DFT results

We ran r²SCAN and r²SCAN+rVV10 on RbSmSe2 in R-3m and found that its highest polar longitudinal frequency is 200 cm-1.
When orthorhombic SrSnO3 in Pnma is calculated with DFT (r2SCAN), the highest polar longitudinal frequency is 729 cm-1.